Calculated properties

Q: What does r2SCAN give for Zr3Ni3Sb4 in I-43d (at 600 K)?
A: The cubic forces at classical thermal displacements percent of harmonic is 23, the four phonon percent of heat carrying phonons scattering is 9 and the tunnelling percent of conductivity is 16.

Task: estimate the r2SCAN result for RuO2 in P42/mnm (at 600 K).
Answer: cubic forces at classical thermal displacements percent of harmonic 19, four phonon percent of heat carrying phonons scattering 6 and tunnelling percent of conductivity 1